compound	space group	system	method	net spin moment of the cell [μB]	largest spin moment on one atom [μB]
BiI6K2Rb	R3	Sn-for-Bi substitution (SnBi), sublattice concentration 1/4	r²SCAN+rVV10	1	0.218